La2AuGa10 (I4/mmm), 197Au Mössbauer spectrum by r2SCAN meta-GGA → quadrupolar splitting for Au 0.46 mm/s, EFG Vzz (Au) 4.38 ×10²¹ V/m², Au-site field-gradient asymmetry parameter 0.00